Crystal & Functional & Density of states N(E) averaged over approximately E$_F$ ± 0.2 eV [states/eV per atom] & Mean carrier speed at the Fermi energy [10⁵ m/s] \\
\hline
L12 Rh$_3$Nb & MS0 & 0.429 & 5.873 \\